Simulation summary

According to HSE06, Zn2Si2As3P [C2] has an energy of mixing from ZnSiP2 and ZnSiAs2 in the I-42d structure of 4.042 meV/atom.